Computed values

hexagonal Cd$_2$MnS$_3$ (P6$_3$mc), (11$\bar{2}$0)-plane biaxial strain: +3%, cell clamped out of plane; PET-OMat-S (machine-learned potential) (remark: not the ground state); energy relative to the unstrained cell 16.27 meV/atom; mean in-plane stress, positive in tension 3.315 GPa
SiP (P-3m1), +1% biaxial strain in the (0001) plane; r2SCAN+D3(BJ); energy relative to the unstrained cell 2.616 meV/atom; mean in-plane stress, positive in tension 2.053 GPa
tetragonal Co$_2$HfSi$_2$ (I4/mmm), (100) in-plane biaxial strain of -1.5%; PET-MAD-S 1.6 (machine-learned potential); energy relative to the unstrained cell 6.280 meV/atom; mean in-plane stress, positive in tension -5.300 GPa
trigonal Mo$_2$CrS$_2$Se$_4$ (P3m1), (0001) in-plane biaxial strain of -2%; rVV10 (remark: not the ground state; doubtful); energy relative to the unstrained cell 10.32 meV/atom; mean in-plane stress, positive in tension -4.226 GPa
orthorhombic ordered CdSe$_{0.6}$Te$_{0.4}$ (Imm2), (010) in-plane biaxial strain of +1.6%; PET-OMAD-S+D3(BJ) (machine-learned potential); energy relative to the unstrained cell 3.242 meV/atom; mean in-plane stress, positive in tension 1.118 GPa
tetragonal BeZnSe$_2$ (P$\bar{4}$m2), [001] axis strained uniaxially by -1%; SOGGA; energy relative to the unstrained cell 0.445 meV/atom; uniaxial stress, positive in tension -0.684 GPa
monoclinic PbSnSSe (P2/m), [100] axis strained uniaxially by -1.5%; r2SCAN+rVV10; energy relative to the unstrained cell 0.893 meV/atom; uniaxial stress, positive in tension -0.749 GPa
trigonal ordered Mg$_{0.75}$Zn$_{0.25}$O (P3m1), [0001] axis strained uniaxially by +1%; PET-MAD-S 1.6 (machine-learned potential); energy relative to the unstrained cell 0.678 meV/atom; uniaxial stress, positive in tension 1.777 GPa
Zn2HfO4 (C2/m), +0.5% biaxial strain in the (010) plane; GGA-PBEsol; energy relative to the unstrained cell 0.474 meV/atom; mean in-plane stress, positive in tension 1.198 GPa
cubic K$_2$NaIrH$_6$ (Fm$\bar{3}$m), (110) in-plane biaxial strain of -1.6%; r2SCAN meta-GGA; energy relative to the unstrained cell 1.587 meV/atom; mean in-plane stress, positive in tension -1.269 GPa
rhombohedral Sn$_7$Se$_5$Te$_2$ (R$\bar{3}$m), [11$\bar{2}$0]–[0001] shear strain: +2.25%; HISS; energy relative to the unstrained cell 2.239 meV/atom; shear stress 1.113 GPa
Pd2Ag2Al (I4/mmm), +1.5% shear strain between [100] and [001]; PET-OMat-S (machine-learned potential); energy relative to the unstrained cell 0.605 meV/atom; shear stress 0.809 GPa